slab model of the monoclinic HfO2 (-111) surface (P21/c, free-standing, 5 cation layers), with 4 × (O added as a peroxide) on each face per 44 Å² cell by LDA on r2SCAN+rVV10 geometries (remark: not checked against measurements) → E_surf (mean of both faces, relative to the crystal and free O2 at 0 K) 1.74 J/m2, E − E_ref (ref.: bulk monoclinic P21/c with isolated O2 at 0 K) 472.2 meV per cation, surface peroxide formation energy E_f per extra O atom (bare slab reference, O2 reservoir, negative if favorable) 0.231 eV, abs. face-to-face vacuum-level offset 0.00 eV
a free-standing (110) film of 8 cation layers cut from monoclinic (P21/c) Hf0.5Zr0.5O2, Hf and Zr in alternate planes, with 5 H2O taken up on each face per 38 Å² cell by LDA on r2SCAN+rVV10 geometries (remark: the same calculation in r2SCAN+rVV10 missed its lab check) → E_surf (mean of both faces, relative to the crystal and free H2O at 0 K) -1.49 J/m2, adsorption energy per H2O relative to the bare film (negative if favorable) -1.493 eV
slab model of the monoclinic ZrO2 (011) surface (P21/c, free-standing, 8 cation layers), with 1 × (O replaced by 2 F) on each face per 38 Å² cell by PBEsol on r2SCAN+rVV10 geometries (remark: not checked against measurements) → E_surf (mean of both faces, relative to the crystal and free HF and H2O at 0 K) 0.22 J/m2, relative energy ΔE with the bulk m-phase (P21/c) and isolated HF and H2O at 0 K as reference states 64.9 meV per cation, E(products) − E(reactants) per O replaced by 2 F when the clean slab reacts with HF and liberates H2O -3.009 eV, abs. face-to-face vacuum-level offset 0.00 eV